Simulation summary

Crystal; Symmetry; System; Theory; Result
Al₃Th; P6₃/mmc, hexagonal; (101̄1) slab; DFT-r2SCAN; WF 4.0 eV
Ga₂Ca₆As₂Se₅; R3̄m, rhombohedral; -; r2SCAN+rVV10; "elastic shear modulus 39 GPa; Young modulus 95 GPa"
Cu13O7; P2/c; -; r2SCAN+U+rVV10; formation energy per atom -0.6 eV/atom
Ta3N2; R-3c; -; DFT-r2SCAN; "elastic shear modulus 138 GPa; Young modulus 362 GPa"
Ni₂CuTe₂; Pmm2, orthorhombic; -; DFT-r2SCAN; bulk modulus B 86 GPa
europium(II) metaborate (EuB₂O₄); P2₁/c, monoclinic; -; DFT-r2SCAN; magnetic moment 1.0 μB per atom
NaBa3Cu2Se3F3; Pmmn; (012) surface; DFT-r2SCAN; surface energy σ 0.4 J/m^2
Ti₂BiO₄; C2/m, monoclinic; -; DFT-r2SCAN; "highest magnetic moment on any atom 0.20 μ_B; magnetisation μ_0M 0.01 T; absolute value of the spin polarization at E_F 43 %; FM stabilisation energy against the most favourable competing order -13 meV per magnetic atom"